Computed values

molybdenum disulfide, primary S recoil, 2H polytype, coordinated by 3 Mo, 150-atom supercell, T = 0 K, r2SCAN+rVV10 lattice parameters, recoil direction about 3° from [10-10] and 65° from the direction to a bonded neighbor, impact parameter 1.4 Å with the Mo atom 3.7 Å ahead, single trajectory at a recoil energy of 15.7 eV by HSE06 on r2SCAN geometries (remark: not checked against measurements) -> maximum potential energy along the trajectory relative to the perfect crystal 14.30 eV
amorphous La2Hf2O7, reaction Hf-O + H2 → Hf-H + H-O of one molecule with one Hf-O bond, at one 1.98 Å bond picked for a low transition state, with the attacked Hf bonded to 6 O, and the leaving O to 1 Hf and 2 La at angles of 106° and 128° to the bond by transition-state theory on r2SCAN+rVV10 (remark: not checked against measurements; a learned potential made the glass; other bonds change too; rough, as the saddle's unstable mode wasn't resolved; the attacked bond doesn't fully break; no tunnelling or back reaction) -> log10 prefactor (s⁻¹, incl. ZPE term, 25 °C) 12.8, log10 prefactor (s⁻¹, incl. ZPE term, 400 °C) 12.5, log10 prefactor (s⁻¹, incl. ZPE term, 900 °C) 12.3
reaction IrCp(CO)* → Ir(CO)* + (Cp)* on Ir(100) by optB88-vdW//rev-vdW-DF2 (remark: the same calculation in rev-vdW-DF2 missed its lab check; an adsorbate's ring lies on the surface, and has nearly left its metal) -> transition-state energy relative to the adsorbed reactant 0.90 eV
tetragonal (P42/nmc) ZrO2 with Ba on 3.12% of the cation sites and Nb on 6.25% of the cation sites, stress-free, one quasi-random Zr29Nb2BaO64 cell by PBEsol (remark: the same calculation in r2SCAN+rVV10 missed its lab check) -> energy relative to the polar orthorhombic Pca2_1 phase 16.1 meV per formula unit
zinc-doped SiGe (F-43m) with a dopant concentration of 3.7×10²⁰ atoms/cm³ (1.56% of the silicon replaced), ordered alloy host at its undoped r2SCAN lattice constants, with a periodic neutral impurity array by r2SCAN (remark: the same calculation in HSE06 missed its lab check) -> SOC-induced change in optical effective mass (undoped host, rigid bands, same hole concentration) 8 %
H interstitial in an amorphous Sn-Zn mixed oxide (Sn:Zn = 1:2 by moles of metal), EF = E_CBM, μ = ½E(H2) by HISS (remark: a learned potential made the glass; not checked against measurements) -> std. dev. of formation energy over sites, q = +1 0.25 eV
SiHCl3 adsorbed on Si-terminated CoSi2(111) precovered with 4.0 (Cp) per nm², 1.49 nm² cell by optB88-vdW//rev-vdW-DF2 (remark: the same calculation in rev-vdW-DF2 missed its lab check on clean surfaces; the layer has a lower arrangement that the search missed) -> energy of adsorption (negative = exothermic) -0.60 eV
amorphous In-Zn oxide (In:Zn = 1:5), O atom (bonded to 4 Zn; 3.03 Å from the defect) at an O vacancy with one H 3.5 Å away (charge -1; as H on metal; the missing O was bonded to 1 In and 3 Zn; the metals nearest to the vacant site are In at 1.6 Å, Zn at 1.9 Å, Zn at 2.6 Å, Zn at 2.6 Å and Zn at 3.0 Å) by r2SCAN (remark: such values missed their lab check; a learned potential made the glass; metals trap two of the electrons, and in HSE06 such forms are almost never as stable as charge +1; includes a lasting rearrangement of the glass) -> ¹⁷O QCC (C_Q) -2.53 MHz, EFG tensor asymmetry 0.65